Relaxed structures from a DFT study of interstitial Si near the interface of SiO2 on Si3N4

They can include metastable forms and reference structures, such as a clean host or a free molecule. Learned potentials proposed many of the starting structures, and made any amorphous part.

A periodic cell (H11N81O75Si98), relaxed in r2SCAN:
265
Lattice="11.3 0 0 0 11.3 0 0.0291 0.0511 25.4063" pbc="T T T"
O 6.31 10.156 0.131
Si 6.87 8.632 0.239
N 1.804 6.491 0.337
Si 3.217 9.757 0.304
O 10.5 10.598 0.324
O 8.994 5.925 0.372
N 10.727 7.877 0.424
Si 9.643 2.272 0.694
O 4.985 5.945 0.803
N 4.189 8.388 0.813
O 11.094 2.968 0.947
N 1.679 9.29 0.872
Si 1.159 2.028 1.058
Si 6.122 4.825 1.095
N 3.788 11.17 1.082
N 8.313 3.117 1.29
Si 3.485 3.842 1.315
Si 5.523 10.933 1.275
Si 10.02 6.63 1.407
N 6.281 1.061 1.611
O 2.569 2.546 1.659
N 5.093 3.531 1.726
N 9.276 0.887 1.837
N 6.634 7.978 1.829
Si 10.629 11.138 1.887
N 11.217 5.522 1.994
Si 1.539 6.149 1.957
Si 7.787 1.615 2.078
N 0.685 0.895 2.222
N 2.724 4.974 2.329
N 7.116 5.301 2.438
Si 5.039 8.435 2.375
Si 1.317 9.208 2.573
Si 5.532 2.177 2.722
Si 8.049 3.912 2.803
N 5.22 10.075 2.794
N 9.167 7.121 2.9
N 10.993 9.782 2.858
Si 3.77 11.038 2.877
Si 7.411 6.945 2.953
H 10.282 9.063 2.951
N 1.496 7.558 3.071
N 7.087 2.566 3.416
Si 11.001 4.624 3.446
H 3.646 6.907 3.494
N 2.399 10.2 3.504
N 4.322 1.281 3.625
N 0.901 3.437 3.743
N 9.511 3.856 3.728
N 4.426 7.511 3.703
Si 0.728 1.706 3.839
Si 2.405 4.257 3.848
H 9.737 1.847 4.107
N 10.491 1.291 4.477
Si 9.682 6.725 4.536
N 11.189 6.005 4.637
N 6.859 7.393 4.586
N 2.45 5.684 4.729
Si 1.371 6.932 4.721
N 1.986 1.155 4.909
N 3.467 3.538 4.984
Si 3.552 1.875 5.101
N 8.468 5.553 5.127
Si 1.926 10.726 5.098
H 7.45 2.44 5.237
Si 5.278 7.229 5.168
Si 9.062 4.013 5.452
N 0.366 10.417 5.679
Si 10.318 0.317 5.812
N 9.294 7.785 5.848
Si 7.817 6.848 5.929
N 8.122 2.689 5.973
Si 3.349 4.999 5.953
N 4.908 5.679 6.026
N 1.888 7.711 6.209
N 3.126 10.15 6.219
H 5.638 10.71 6.287
N 8.963 10.684 6.319
H 10.893 4.984 6.364
N 10.22 4.277 6.638
N 5.114 8.295 6.571
N 4.236 1.539 6.665
Si 3.396 8.531 6.795
Si 9.331 9.078 6.906
Si 4.382 11.125 6.9
N 10.777 0.834 7.356
N 2.32 5.168 7.363
Si 5.844 5.274 7.435
N 7.046 6.565 7.411
Si 0.405 10.632 7.386
Si 7.542 2.472 7.574
N 6.131 3.546 7.64
Si 1.865 6.79 7.731
N 7.758 9.161 7.806
Si 8.08 10.894 7.832
N 6.879 0.849 7.932
Si 6.377 8.146 7.884
N 10.799 9.278 7.943
Si 4.732 2.56 8.061
N 1.676 0.193 8.162
N 0.64 3.136 8.243
Si 10.304 3.766 8.228
N 3.209 7.679 8.315
Si 0.57 1.478 8.458
N 9.001 2.676 8.536
Si 1.996 4.053 8.613
N 4.321 10.807 8.624
N 3.326 3.1 8.873
N 4.954 5.541 8.855
N 0.608 6.94 8.918
Si 5.727 0.367 9.217
Si 0.271 8.59 9.283
N 8.95 11.174 9.306
Si 4.33 7.009 9.444
Si 2.706 10.894 9.371
N 5.649 8.147 9.496
N 10.236 4.85 9.556
H 5.32 4.979 9.615
Si 9.484 1.486 9.711
N 5.182 1.871 9.669
N 1.753 9.501 9.843
N 11.189 1.331 10.078
N 1.703 4.819 10.139
H 9.386 4.802 10.098
Si 0.246 5.738 10.175
N 6.482 10.668 10.339
Si 3.672 2.293 10.387
N 2.646 0.895 10.596
Si 8.055 11.224 10.759
N 10.911 8.681 10.864
Si 5.868 9.155 10.874
N 8.38 1.641 11.013
N 3.852 6.478 11.024
H 8.774 7.079 10.999
Si 1.03 0.94 11.348
Si 2.904 5.014 11.327
Si 1.183 9.207 11.435
N 3.626 3.462 11.706
Si 9.948 7.557 11.742
N 11.14 6.255 11.807
N 4.44 9.146 11.917
O 7.039 8.805 11.981
N 0.948 10.683 12.195
Si 3.733 7.608 12.315
N 2.014 8.014 12.426
N 8.587 10.919 12.405
Si 8.745 1.363 12.641
O 2.195 5.417 12.749
Si 1.107 6.609 12.92
O 5.554 4.643 13.012
Si 7.346 9.991 13.092
N 5.945 11.056 13.093
N 10.064 2.252 13.198
Si 4.364 3.544 13.314
N 9.547 8.186 13.292
Si 4.498 10.188 13.345
Si 0.424 1.946 13.361
H 10.144 8.97 13.539
O 3.144 11.04 13.6
O 7.603 1.832 13.734
O 4.995 2.134 13.738
N 4.594 6.995 13.757
Si 1.548 10.752 13.78
Si 5.964 5.922 13.931
O 7.381 6.752 13.852
Si 6.181 1.129 14.07
O 1.058 3.225 14.135
Si 9.52 3.627 14.221
O 0.748 0.704 14.397
O 0.715 6.869 14.487
Si 8.354 7.917 14.501
O 3.438 3.874 14.65
N 7.49 9.417 14.714
O 1.214 9.472 14.692
N 4.761 9.486 14.918
Si 4.4 7.869 15.237
Si 2.084 3.33 15.406
O 6.189 5.17 15.36
Si 1.364 8.04 15.432
O 6.207 0.471 15.564
O 10.095 3.019 15.623
O 2.895 7.658 15.75
Si 6.175 10.119 15.694
O 9.078 7.657 15.924
O 2.338 1.866 16.126
O 5.463 7.366 16.373
O 1.368 4.318 16.521
Si 6.224 5.976 16.756
O 0.711 8.21 16.895
Si 10.202 2.188 16.99
O 10.316 5.645 16.953
O 11.305 1.024 17.063
O 8.729 1.598 17.215
Si 1.601 0.91 17.265
Si 9.199 6.767 17.271
O 6.054 9.879 17.303
O 7.685 6.173 17.428
O 1.857 10.581 17.405
Si 0.137 4.652 17.574
O 5.355 5.097 17.748
O 10.687 3.297 18.064
Si 1.134 9.263 18.078
O 4.616 2.754 18.344
O 2.175 1.574 18.635
Si 7.888 1.773 18.572
O 7.192 3.238 18.611
O 9.601 7.551 18.648
O 6.754 0.676 18.67
Si 5.71 3.885 18.738
O 11.021 9.748 18.717
Si 5.746 10.744 18.65
O 4.285 0.131 18.776
O 0.619 5.324 18.951
Si 3.727 1.625 19.093
O 2.021 8.432 19.192
Si 9.917 8.884 19.538
O 8.952 1.473 19.738
O 8.501 9.617 19.785
O 5.968 9.858 19.994
O 5.652 4.607 20.176
O 3.797 6.601 20.208
Si 0.711 5.063 20.549
Si 2.474 7.525 20.489
O 3.812 2.118 20.629
O 1.774 3.852 20.715
Si 7.323 9.86 20.889
O 1.312 6.504 21.041
O 10.569 8.777 21.036
Si 4.783 5.628 21.081
Si 8.914 1.004 21.28
O 10.619 4.608 21.313
Si 3.066 3.264 21.489
O 10.197 0.086 21.629
O 7.615 11.335 21.551
O 2.888 8.532 21.702
O 8.928 2.439 22.039
O 3.924 4.562 21.961
O 5.767 6.528 21.974
O 7.253 8.706 22.021
Si 10.812 9.978 22.133
O 1.09 10.292 22.363
Si 10.018 3.577 22.462
O 2.623 2.468 22.799
Si 6.789 7.394 22.875
O 11.259 2.693 22.98
Si 2.179 9.251 22.957
O 8.074 6.479 23.272
O 10.117 9.463 23.494
Si 1.376 2.941 23.678
O 9.325 4.334 23.721
O 1.427 4.623 23.758
O 1.282 8.173 23.783
O 3.673 6.556 23.996
O 3.214 9.868 24.057
Si 8.321 5.374 24.448
N 6.102 7.789 24.395
Si 2.534 5.512 24.569
H 9.556 1.826 24.732
O 1.479 1.876 24.899
O 6.908 4.783 25.029
Si 4.691 7.18 25.136
Si 9.96 9.276 25.087
O 3.358 4.248 25.172
Si 1.082 8.01 25.375
O 8.444 8.884 25.353

A periodic cell (H11N81O75Si98, charge +1, net moment 1 μB), relaxed in r2SCAN:
265
Lattice="11.3 0 0 0 11.3 0 0.0291 0.0511 25.4063" pbc="T T T"
O 6.304 10.148 0.121
Si 6.866 8.625 0.231
N 1.8 6.486 0.326
Si 3.215 9.753 0.296
O 10.497 10.593 0.321
O 8.975 5.934 0.379
N 10.725 7.873 0.422
Si 9.645 2.267 0.689
O 4.977 5.938 0.801
N 4.185 8.383 0.804
O 11.097 2.961 0.94
N 1.675 9.286 0.864
Si 1.161 2.021 1.055
Si 6.114 4.82 1.093
N 3.785 11.165 1.075
N 8.312 3.111 1.282
Si 3.482 3.837 1.311
Si 5.52 10.927 1.266
Si 10.015 6.629 1.404
N 6.279 1.054 1.603
O 2.567 2.542 1.663
N 5.089 3.526 1.724
N 9.277 0.884 1.837
N 6.63 7.972 1.823
Si 1.535 6.144 1.947
Si 10.627 11.132 1.882
N 11.213 5.518 1.986
Si 7.786 1.608 2.07
N 0.684 0.89 2.219
N 2.722 4.973 2.323
N 7.11 5.295 2.437
Si 5.035 8.431 2.364
Si 1.313 9.203 2.563
Si 5.531 2.17 2.714
Si 8.045 3.906 2.793
N 5.217 10.07 2.787
Si 7.407 6.939 2.944
N 9.163 7.115 2.9
H 10.28 9.059 2.944
N 10.991 9.778 2.856
Si 3.769 11.032 2.867
N 1.492 7.553 3.063
N 7.086 2.559 3.41
Si 10.998 4.618 3.434
H 3.646 6.897 3.481
N 2.397 10.194 3.497
N 4.32 1.275 3.62
N 0.9 3.435 3.738
N 9.509 3.851 3.718
N 4.421 7.506 3.695
Si 0.727 1.705 3.829
Si 2.403 4.255 3.839
H 9.732 1.828 4.081
N 10.492 1.297 4.474
Si 9.679 6.713 4.529
N 11.186 5.996 4.632
N 6.857 7.383 4.584
N 2.446 5.681 4.725
Si 1.364 6.927 4.708
N 1.981 1.153 4.906
N 3.463 3.535 4.98
Si 3.549 1.873 5.087
N 8.467 5.541 5.13
Si 1.923 10.725 5.083
H 7.452 2.433 5.212
Si 5.274 7.222 5.155
Si 9.065 4.001 5.438
N 0.363 10.417 5.674
Si 10.318 0.315 5.798
N 9.294 7.771 5.847
Si 3.344 4.995 5.945
Si 7.814 6.837 5.923
N 8.119 2.677 5.957
N 4.9 5.677 6.025
N 1.878 7.708 6.202
N 3.118 10.146 6.213
H 10.903 4.959 6.343
H 5.635 10.703 6.275
N 8.965 10.673 6.294
N 10.228 4.255 6.625
N 5.105 8.29 6.562
N 4.233 1.535 6.658
Si 3.387 8.526 6.78
Si 9.333 9.068 6.892
Si 4.377 11.121 6.882
N 10.767 0.83 7.356
N 2.313 5.168 7.361
Si 5.836 5.272 7.427
N 7.041 6.559 7.41
Si 0.403 10.627 7.375
Si 7.534 2.471 7.549
N 6.128 3.544 7.632
Si 1.857 6.79 7.721
N 7.746 9.156 7.782
Si 8.06 10.882 7.777
N 6.874 0.844 7.917
Si 6.366 8.14 7.862
N 10.799 9.275 7.939
Si 4.732 2.558 8.043
N 1.676 0.192 8.151
Si 10.307 3.761 8.217
N 0.642 3.133 8.256
N 3.2 7.68 8.309
Si 0.575 1.475 8.44
N 8.992 2.675 8.52
Si 2 4.055 8.609
N 4.319 10.806 8.613
N 3.332 3.104 8.868
N 4.946 5.537 8.852
N 0.612 6.944 8.928
Si 5.721 0.365 9.196
Si 0.274 8.594 9.279
N 8.949 11.144 9.253
Si 4.321 7.008 9.429
Si 2.71 10.897 9.354
N 5.64 8.144 9.484
Si 9.487 1.455 9.642
N 10.251 4.828 9.561
H 5.326 4.984 9.613
N 5.189 1.87 9.661
N 1.757 9.511 9.84
H 9.339 4.952 9.974
N 11.179 1.313 10.068
N 1.708 4.814 10.145
Si 0.253 5.735 10.173
N 6.468 10.656 10.325
Si 3.682 2.3 10.373
N 2.651 0.905 10.582
Si 8.048 11.167 10.685
N 10.915 8.697 10.866
Si 5.853 9.146 10.854
N 8.371 1.591 10.963
N 3.854 6.496 11.024
H 8.783 7.092 11.002
Si 1.041 0.948 11.318
Si 2.913 5.025 11.325
Si 1.187 9.224 11.429
N 3.643 3.464 11.706
Si 9.965 7.566 11.738
N 11.147 6.26 11.81
N 4.443 9.181 11.921
O 7.016 8.79 11.977
N 0.96 10.707 12.189
Si 3.733 7.634 12.308
N 8.606 10.847 12.347
N 2.018 8.034 12.425
Si 8.835 1.232 12.511
O 2.209 5.427 12.753
Si 1.119 6.622 12.918
O 5.555 4.694 12.995
Si 7.354 9.96 13.082
N 5.997 11.099 13.095
N 10.066 2.197 13.15
Si 0.471 1.998 13.336
Si 4.385 3.573 13.302
N 9.559 8.189 13.295
Si 4.521 10.229 13.339
H 10.185 8.944 13.561
O 3.169 11.088 13.597
O 5.158 2.228 13.749
O 7.782 1.82 13.809
O 7.411 6.751 13.847
N 4.606 7.037 13.756
Si 1.567 10.783 13.77
Si 5.966 5.962 13.925
Si 6.231 1.134 14.104
O 1.003 3.265 14.18
Si 9.085 3.03 14.273
O 0.756 0.743 14.364
O 0.73 6.896 14.483
Si 8.377 7.919 14.509
O 3.435 3.835 14.632
N 7.511 9.423 14.711
O 1.228 9.509 14.686
N 4.793 9.53 14.915
Si 4.413 7.909 15.235
O 6.203 5.184 15.343
Si 2.077 3.329 15.418
Si 1.372 8.071 15.427
O 6.291 0.492 15.583
O 9.836 2.94 15.657
O 2.909 7.709 15.745
Si 6.208 10.125 15.714
O 9.085 7.659 15.932
O 2.34 1.857 16.112
O 5.482 7.386 16.357
O 1.361 4.305 16.54
Si 6.223 5.984 16.751
O 10.306 5.635 16.94
O 0.705 8.222 16.882
O 11.299 1.032 17.007
Si 10.142 2.131 17.046
Si 1.596 0.908 17.256
O 8.706 1.477 17.301
Si 9.2 6.766 17.282
O 6.069 9.905 17.318
O 7.683 6.172 17.422
O 1.838 10.583 17.4
Si 0.123 4.65 17.582
O 5.336 5.092 17.714
O 10.646 3.291 18.029
Si 1.118 9.263 18.082
O 4.592 2.747 18.32
O 2.152 1.582 18.623
Si 7.844 1.763 18.635
O 7.169 3.235 18.563
Si 5.683 3.883 18.715
O 9.599 7.549 18.652
O 11 9.753 18.705
Si 5.716 10.737 18.685
O 4.248 0.117 18.765
O 6.695 0.69 18.755
O 0.581 5.302 18.967
Si 3.707 1.622 19.085
O 2.001 8.426 19.187
Si 9.903 8.891 19.543
O 8.913 1.517 19.8
O 8.481 9.617 19.779
O 5.945 9.838 20.012
O 5.636 4.609 20.146
O 3.781 6.596 20.2
Si 2.46 7.519 20.491
O 3.803 2.115 20.615
Si 0.695 5.051 20.571
O 1.767 3.846 20.713
Si 7.312 9.847 20.902
O 1.296 6.499 21.038
O 10.562 8.784 21.031
Si 4.774 5.625 21.071
Si 8.892 1.002 21.332
O 10.606 4.59 21.33
Si 3.061 3.257 21.487
O 10.183 0.084 21.635
O 7.599 11.319 21.572
O 2.877 8.531 21.694
O 3.925 4.553 21.95
O 5.765 6.52 21.958
O 7.259 8.685 22.02
O 8.909 2.427 22.106
Si 10.806 9.979 22.138
O 1.084 10.294 22.357
Si 10.015 3.565 22.496
O 2.625 2.455 22.793
Si 6.786 7.374 22.873
O 11.264 2.676 22.984
Si 2.173 9.251 22.953
O 8.068 6.455 23.265
O 10.111 9.457 23.493
Si 1.382 2.929 23.678
O 1.43 4.613 23.744
O 9.344 4.332 23.755
O 1.276 8.172 23.774
O 3.67 6.547 23.987
O 3.211 9.865 24.049
N 6.1 7.776 24.389
Si 8.316 5.367 24.456
Si 2.531 5.504 24.561
H 9.558 1.812 24.731
O 1.49 1.866 24.899
O 6.901 4.774 25.029
Si 4.686 7.172 25.13
Si 9.955 9.271 25.086
O 3.351 4.239 25.167
Si 1.078 8.006 25.367
O 8.439 8.878 25.35

A periodic cell (H11N81O75Si98, charge +1, net moment 1 μB), relaxed in r2SCAN:
265
Lattice="11.3 0 0 0 11.3 0 0.0291 0.0511 25.4063" pbc="T T T"
O 6.3 10.152 0.132
Si 6.869 8.633 0.237
N 1.792 6.475 0.332
Si 3.212 9.741 0.303
O 10.503 10.595 0.316
O 8.99 5.91 0.373
N 10.717 7.871 0.419
Si 9.631 2.259 0.68
O 4.985 5.934 0.79
N 4.184 8.374 0.807
O 11.086 2.951 0.927
N 1.671 9.275 0.866
Si 1.155 2.018 1.056
Si 6.117 4.812 1.082
N 3.773 11.157 1.083
N 8.302 3.106 1.282
Si 3.476 3.835 1.32
Si 5.508 10.923 1.276
Si 10.009 6.625 1.406
N 6.264 1.051 1.612
O 2.556 2.544 1.674
N 5.085 3.523 1.724
N 9.262 0.875 1.824
N 6.628 7.975 1.824
Si 10.617 11.131 1.879
N 11.204 5.513 1.993
Si 1.526 6.138 1.954
Si 7.774 1.604 2.069
N 0.674 0.887 2.217
N 2.717 4.971 2.333
N 7.106 5.293 2.429
Si 5.029 8.425 2.367
Si 1.301 9.197 2.565
Si 5.518 2.167 2.722
Si 8.036 3.902 2.792
N 5.205 10.064 2.796
Si 7.395 6.935 2.947
N 9.151 7.116 2.899
H 10.267 9.056 2.939
N 10.979 9.775 2.851
Si 3.755 11.026 2.878
N 1.476 7.548 3.068
N 7.076 2.557 3.409
Si 10.981 4.619 3.443
H 3.627 6.89 3.463
N 2.381 10.187 3.504
N 4.304 1.272 3.631
N 0.88 3.431 3.74
N 9.492 3.851 3.726
N 4.403 7.493 3.684
Si 0.707 1.702 3.826
Si 2.384 4.249 3.845
H 9.715 1.849 4.072
N 10.463 1.289 4.45
Si 9.659 6.72 4.533
N 11.163 5.998 4.638
N 6.829 7.383 4.583
N 2.418 5.675 4.733
Si 1.341 6.924 4.715
N 1.954 1.145 4.907
N 3.435 3.528 4.993
Si 3.522 1.865 5.099
N 8.442 5.55 5.12
Si 1.891 10.717 5.087
H 7.415 2.455 5.193
Si 5.244 7.212 5.152
Si 9.034 4.012 5.443
N 0.325 10.407 5.669
Si 10.28 0.308 5.773
Si 7.787 6.84 5.923
N 9.268 7.775 5.853
N 8.066 2.7 5.953
Si 3.31 4.99 5.957
N 4.869 5.67 6.024
N 1.848 7.704 6.21
N 3.073 10.143 6.231
H 10.872 4.972 6.345
N 8.918 10.679 6.273
H 5.563 10.678 6.395
N 10.19 4.279 6.636
N 5.064 8.276 6.557
N 4.177 1.533 6.683
Si 3.352 8.523 6.789
Si 9.293 9.079 6.893
Si 4.291 11.128 6.949
N 10.732 0.848 7.315
N 2.281 5.172 7.375
Si 5.794 5.273 7.432
N 7.007 6.553 7.406
Si 0.361 10.635 7.371
Si 7.469 2.488 7.539
N 6.065 3.544 7.649
Si 1.824 6.796 7.736
Si 7.98 10.892 7.74
N 7.696 9.162 7.755
N 6.801 0.867 7.919
Si 6.328 8.135 7.85
N 10.759 9.29 7.956
N 1.637 0.203 8.145
Si 4.676 2.551 8.077
Si 10.256 3.795 8.232
N 0.59 3.155 8.277
N 3.161 7.694 8.326
Si 0.54 1.493 8.395
N 8.928 2.715 8.501
Si 1.96 4.064 8.628
N 4.228 10.837 8.686
N 3.269 3.088 8.883
N 4.903 5.543 8.855
N 0.584 6.953 8.95
Si 5.665 0.373 9.227
N 8.877 11.166 9.194
Si 0.236 8.606 9.3
Si 4.292 7.018 9.437
Si 2.611 10.954 9.419
N 5.615 8.149 9.47
Si 9.416 1.464 9.568
N 10.221 4.849 9.586
H 5.287 4.992 9.615
N 5.106 1.861 9.71
N 1.696 9.549 9.876
N 11.098 1.266 9.972
H 9.347 4.875 10.091
N 1.702 4.824 10.17
Si 0.241 5.737 10.201
N 6.46 10.659 10.313
Si 3.578 2.299 10.41
N 2.434 0.983 10.67
Si 8.043 11.185 10.668
Si 5.862 9.143 10.839
N 10.895 8.696 10.895
N 8.444 1.592 10.979
N 3.854 6.503 11.039
H 8.787 7.054 11.042
Si 0.699 0.851 11.339
Si 2.919 5.029 11.349
Si 1.168 9.214 11.468
N 3.67 3.478 11.716
N 11.161 6.256 11.84
Si 9.968 7.543 11.764
O 7.038 8.755 11.938
N 4.463 9.192 11.918
Si 3.752 7.652 12.316
N 0.947 10.684 12.284
N 8.694 10.78 12.252
Si 9.138 1.154 12.435
N 2.027 8.022 12.416
N 10.806 1.605 12.595
O 2.225 5.412 12.786
O 5.61 4.761 12.933
Si 1.143 6.613 12.939
Si 7.439 9.935 13.016
N 6.091 11.083 13.041
Si 4.522 3.565 13.249
N 9.604 8.176 13.319
Si 4.602 10.253 13.319
H 10.205 8.965 13.537
O 3.259 11.145 13.546
O 5.449 2.293 13.619
O 8.078 1.688 13.711
N 4.645 7.076 13.757
Si 1.695 10.747 13.807
Si 5.995 5.993 13.917
O 7.452 6.766 13.912
Si 6.457 1.133 13.987
Si 0.139 1.892 14.118
O 1.131 3.13 14.283
Si 8.708 3.294 14.546
O 0.825 6.88 14.522
Si 8.423 7.949 14.533
O 0.911 0.582 14.636
O 3.59 3.74 14.61
O 1.49 9.438 14.696
N 7.575 9.454 14.666
N 4.852 9.567 14.906
O 10.173 2.149 15.191
O 6.15 5.188 15.327
Si 4.51 7.937 15.253
O 6.419 0.538 15.495
Si 2.263 3.309 15.46
Si 1.515 8.021 15.466
Si 6.291 10.181 15.659
O 3.041 7.645 15.835
O 9.143 7.778 15.965
O 2.451 1.868 16.239
O 5.632 7.428 16.338
O 1.574 4.384 16.508
Si 6.323 5.991 16.721
O 10.504 5.779 16.823
Si 10.256 1.957 16.873
O 0.806 8.229 16.892
O 0.12 0.937 17.213
O 8.764 1.518 17.186
Si 9.313 6.798 17.239
O 7.83 6.111 17.313
O 6.163 9.965 17.264
Si 1.736 0.877 17.368
Si 0.236 4.689 17.425
O 10.617 3.36 17.505
O 1.989 10.557 17.474
O 5.471 5.151 17.762
Si 1.221 9.242 18.108
O 4.688 2.796 18.359
Si 7.963 1.792 18.574
O 7.282 3.259 18.567
Si 5.83 10.768 18.645
O 6.827 0.708 18.721
O 2.265 1.575 18.728
Si 5.801 3.918 18.739
O 9.683 7.512 18.656
O 11.097 9.717 18.726
O 4.375 0.164 18.759
O 0.567 5.109 18.925
Si 3.836 1.652 19.137
O 2.095 8.39 19.195
Si 9.986 8.854 19.546
O 9.062 1.51 19.71
O 8.562 9.58 19.762
O 6.035 9.839 19.955
O 5.74 4.606 20.189
O 3.838 6.552 20.206
Si 0.74 4.977 20.532
Si 2.516 7.468 20.489
O 3.937 2.122 20.671
O 1.849 3.813 20.717
O 1.32 6.445 20.948
Si 7.384 9.839 20.868
O 10.618 8.748 21.045
Si 4.842 5.61 21.092
Si 8.98 0.995 21.253
O 10.655 4.548 21.307
Si 3.138 3.246 21.519
O 7.677 11.329 21.491
O 10.255 0.067 21.591
O 2.9 8.462 21.716
O 8.957 2.412 22.036
O 3.994 4.545 21.979
O 5.802 6.54 21.97
O 7.294 8.706 22.016
Si 10.852 9.963 22.132
O 1.131 10.269 22.351
Si 10.042 3.548 22.478
O 2.659 2.446 22.809
Si 6.819 7.399 22.881
O 11.284 2.664 22.993
Si 2.198 9.212 22.958
O 8.097 6.478 23.277
O 10.133 9.471 23.486
Si 1.405 2.925 23.68
O 9.334 4.32 23.715
O 1.448 4.61 23.731
O 1.275 8.152 23.777
O 3.672 6.547 23.992
O 3.226 9.836 24.056
Si 8.327 5.361 24.445
N 6.109 7.788 24.389
Si 2.534 5.503 24.567
H 9.534 1.815 24.719
O 1.505 1.865 24.904
O 6.908 4.771 25.017
Si 4.696 7.173 25.126
Si 9.959 9.275 25.079
O 3.348 4.237 25.176
O 8.44 8.891 25.336
Si 1.072 7.995 25.371
